Simulation summary

Task: estimate the GGA-PBEsol result for TiO₂ in the rutile structure with Sc on 2 of the Ti sites and 1 O site left vacant in 8 formula units (lowest arrangement found, (110) film clamped to the lattice of RuO2, space group Imm2) (remark: not checked against measurements; for one orientation of the dopants; the film keeps a shear from its dopants' order).
Answer: in-plane film strain due to the basal lattice mismatch (positive if tensile) -3.88 % and imposed in-plane lattice strain via the c-axis length (+ = tensile) 1.66 %